Calculated properties

Q: What does r²SCAN+rVV10 give for Cs2FeS4V [#70]?
A: The electric field gradient Vzz at Cs is -2.29 ×10²¹ V/m², the Cs quadrupolar asymmetry parameter ηQ is 0.59, the Cs quadrupolar coupling magnitude is 0.190 MHz, the max. NQR freq. (Cs) is 0.039 MHz, the electric field gradient Vzz at Fe is -4.56 ×10²¹ V/m² and the Fe quadrupolar asymmetry parameter ηQ is 0.16.

Q: What does DFT-r2SCAN give for CaRh4In [F-43m]?
A: The electric field gradient Vzz at Ca is 0.00 ×10²¹ V/m², the electric field gradient Vzz at Rh is 0.26 ×10²¹ V/m², the Rh quadrupolar asymmetry parameter ηQ is 0.00 and the electric field gradient Vzz at In is 0.00 ×10²¹ V/m².

Q: What does DFT-r2SCAN give for Mo2Ta [#164]?
A: The electric field gradient Vzz at Ta is -0.39 ×10²¹ V/m², the Ta quadrupolar asymmetry parameter ηQ is 0.00, the Ta quadrupolar coupling magnitude is 29.8 MHz and the max. NQR freq. (Ta) is 6.39 MHz.

Task: estimate the r²SCAN+rVV10 result for AsCdLiS4 [#82].
Answer: electric field gradient Vzz at Li 0.037 ×10²¹ V/m², Li quadrupolar asymmetry parameter ηQ 0.00, Li quadrupolar coupling magnitude 0.035 MHz, max. NQR freq. (Li) 0.018 MHz, electric field gradient Vzz at Cd 4.61 ×10²¹ V/m² and Cd quadrupolar asymmetry parameter ηQ 0.00

Task: estimate the DFT-r2SCAN result for Ag3BaMg2 [#63].
Answer: electric field gradient Vzz at Ba 4.39 ×10²¹ V/m², Ba quadrupolar asymmetry parameter ηQ 0.75, Ba quadrupolar coupling magnitude 25.0 MHz, max. NQR freq. (Ba) 13.7 MHz, electric field gradient Vzz at Mg 0.54 ×10²¹ V/m² and Mg quadrupolar asymmetry parameter ηQ 0.73

Task: estimate the DFT-r2SCAN result for Fe3Mn2V4 [#164].
Answer: electric field gradient Vzz at Mn -1.15 ×10²¹ V/m², Mn quadrupolar asymmetry parameter ηQ 0.00, Mn quadrupolar coupling magnitude 9.20 MHz and max. NQR freq. (Mn) 2.76 MHz

Task: estimate the DFT-r2SCAN result for Cu6Si2Zr [#123].
Answer: electric field gradient Vzz at Zr 2.36 ×10²¹ V/m², Zr quadrupolar asymmetry parameter ηQ 0.00, Zr quadrupolar coupling magnitude 10.1 MHz, max. NQR freq. (Zr) 3.02 MHz, electric field gradient Vzz at Si 1.66 ×10²¹ V/m² and Si quadrupolar asymmetry parameter ηQ 0.00

Q: What does r²SCAN+rVV10 give for Ca2In3PaTe6 [#12]?
A: The electric field gradient Vzz at Ca is -0.24 ×10²¹ V/m², the Ca quadrupolar asymmetry parameter ηQ is 0.33, the Ca quadrupolar coupling magnitude is 0.241 MHz and the max. NQR freq. (Ca) is 0.051 MHz.

Q: What does r²SCAN+U give for CoGdO6Te [#163]?
A: The electric field gradient Vzz at Gd is -13.2 ×10²¹ V/m², the Gd quadrupolar asymmetry parameter ηQ is 0.00, the Gd quadrupolar coupling magnitude is 405 MHz, the max. NQR freq. (Gd) is 202 MHz, the electric field gradient Vzz at Co is -0.026 ×10²¹ V/m² and the Co quadrupolar asymmetry parameter ηQ is 0.00.

Q: What does DFT-r2SCAN give for MnSb5Zr10 [#97]?
A: The electric field gradient Vzz at Mn is 4.62 ×10²¹ V/m², the Mn quadrupolar asymmetry parameter ηQ is 0.00, the Mn quadrupolar coupling magnitude is 36.9 MHz and the max. NQR freq. (Mn) is 11.1 MHz.

Task: estimate the r²SCAN+rVV10 result for BiBr2O2Y [#99].
Answer: electric field gradient Vzz at O -3.78 ×10²¹ V/m², O quadrupolar asymmetry parameter ηQ 0.76, O quadrupolar coupling magnitude 2.34 MHz and max. NQR freq. (O) 0.644 MHz

Q: What does r²SCAN+rVV10 give for C6H4ClN3 [#43]?
A: The electric field gradient Vzz at Cl is 56.8 ×10²¹ V/m², the Cl quadrupolar asymmetry parameter ηQ is 0.01, the Cl quadrupolar coupling magnitude is 112 MHz and the max. NQR freq. (Cl) is 56.1 MHz.

Task: estimate the r²SCAN+rVV10 result for Cs3Tl2Br9 [P-3m1].
Answer: electric field gradient Vzz at Tl 12.5 ×10²¹ V/m² and Tl quadrupolar asymmetry parameter ηQ 0.00

Task: estimate the DFT-r2SCAN result for PdRuY2 [#123].
Answer: electric field gradient Vzz at Pd -4.81 ×10²¹ V/m², Pd quadrupolar asymmetry parameter ηQ 0.00, Pd quadrupolar coupling magnitude 76.8 MHz and max. NQR freq. (Pd) 23.0 MHz

Task: estimate the r²SCAN+rVV10 result for Ho3NTe3 [P21/c].
Answer: electric field gradient Vzz at N 0.88 ×10²¹ V/m², N quadrupolar asymmetry parameter ηQ 0.30, N quadrupolar coupling magnitude 0.436 MHz and max. NQR freq. (N) 0.360 MHz

Q: What does r²SCAN+rVV10 give for ordered Mg0.25Hg0.75S [#215]?
A: The electric field gradient Vzz at Mg is 0.00 ×10²¹ V/m², the electric field gradient Vzz at S is -5.18 ×10²¹ V/m², the S quadrupolar asymmetry parameter ηQ is 0.00, the S quadrupolar coupling magnitude is 8.69 MHz and the max. NQR freq. (S) is 4.34 MHz.